formula	space group	theory	mixing enthalpy with respect to P63/mmc FeTe and P63/mmc NiTe [meV atom⁻¹]	ν_H	longitudinal wave velocity of the polycrystalline aggregate [km/s]	polycrystalline shear wave velocity [km/s]	Debye temperature from elastic wave velocities [K]
FeNi5Te6	R-3	PBEsol	4.697	0.338	4.391	2.174	279.8